First-principles data

Calculations on a defect pair of an antimony substitutional and a germanium vacancy in diamond-cubic Ge (Fd-3m, cubic) (at the measured lattice, charge 0, spin 1/2, about Cs symmetry, nucleus: Ge with 4 Ge at 2.45 to 2.47 Å, 4.09 Å from the atom with the most spin) with hybrid DFT (HSE06) (remark: the isotropic part lacks core polarization) yield a ⁷³Ge principal hyperfine coupling constant of smallest magnitude of -13.3 MHz, an intermediate-magnitude principal value of the ⁷³Ge hyperfine tensor of -13.7 MHz and a ⁷³Ge A-tensor eigenvalue of largest magnitude of -19.8 MHz.

With hybrid DFT (HSE06), we obtain for cobalt incorporated on the germanium sublattice in rutile GeO2 (charge -2, spin 3/2, about D2h symmetry, nucleus: Ge with 6 O at 1.81 to 1.96 Å, 3.4 Å from the atom with the most spin, mean of 4 alike) (remark: the isotropic part lacks core polarization) a ⁷³Ge principal hyperfine coupling constant of smallest magnitude of -0.80 MHz, an intermediate-magnitude principal value of the ⁷³Ge hyperfine tensor of -0.89 MHz and a ⁷³Ge A-tensor eigenvalue of largest magnitude of -1.07 MHz.